## gaseous YF, name: yttrium monofluoride
ωB97M-V//ωB97X-D3(BJ) results
remark: not checked against measurements; more diffuse functions might bind the anion more
adiabatic EA: 0.13 eV
VDE of the anion: 0.16 eV

## gaseous Ga(NH2)3, name: triamidogallium
ωB97M-V//ωB97X-D3(BJ) results
remark: not checked against measurements; the ion is at best metastable
adiabatic EA: -0.27 eV
VDE of the anion: 0.64 eV